Simulation summary

| compound | theory | remark | energy change of the surface reaction, each species adsorbed on its own [eV] |
|---|---|---|---|
| step in which adsorbed CH2C(O)CHCO and adsorbed O react to give adsorbed CHC(O)CHCO and adsorbed OH on Co(0001) | rev-vdW-DF2 | not checked against measurements | 0.62 |